First-principles data

| crystal | theory | remark | result |
|---|---|---|---|
| substitutional Mg at a site 2.1 Å below the Cu(111) surface | r²SCAN+rVV10 on rescaled rev-vdW-DF2 geometries | the same calculation in rev-vdW-DF2 missed its lab check on pure metals | E_f(Mg_Cu) with respect to solid Mg and Cu 0.05 eV; solute segregation energy (zero at the corresponding site 4.1 Å deep, negative where this site is more stable) -0.04 eV |
| HCN adsorbed on Ru(0001) | optB88-vdW//rev-vdW-DF2 | the same calculation in rev-vdW-DF2 missed its lab check on binding energies | adsorption free energy in the harmonic approximation at 200 °C and 10 Pa -0.65 eV; adsorption free energy in the harmonic approximation at 300 °C and 10 Pa -0.39 eV; adsorption free energy in the harmonic approximation at 400 °C and 10 Pa -0.14 eV |